Calculated properties

With r2SCAN, we obtain for the (100) surface of SrScPd2Al [I-4m2] (6.4 Å film) a mean distance to the nearest neighbour of 2.689 Å, a distance between the film's outermost nuclei of 4.386 Å and a shortest distance between two atoms of 2.510 Å.

With r2SCAN, we obtain for a V5RhPt4(110) slab [P4/mmm] (7.6 Å film) a mean distance to the nearest neighbour of 2.581 Å, a distance between the film's outermost nuclei of 5.681 Å and a shortest distance between two atoms of 2.476 Å.